## CaPdGa11 (space group C2/m)
r2SCAN meta-GGA results
ε_1 at 633 nm: -30
imaginary part of the dielectric constant at a wavelength of 633 nm: 34